Calculated properties

hybrid DFT (HSE06) predicts that a neutral indium antisite on the silver site (5-fold site) in La2Ag3Zn4In in P-4m2 (30-atom supercell) has a DOS near EF (about ±0.4 eV) of 0.553 states/eV per atom.